Calculated properties

Compound, Space group, Functional, Remark, Electron band mass [m₀]
In2SSe2, #44, DFT-PBEsol, -, 0.11
Ga2Au2Se3Te, #5, DFT-PBEsol, doubtful: the gap is so narrow that the bands may be inverted, 0.04
ZnLiH3, #167, r2SCAN+D3(BJ), -, 0.42
Cs2SnH6, Fm-3m, r2SCAN+SOC, -, 0.43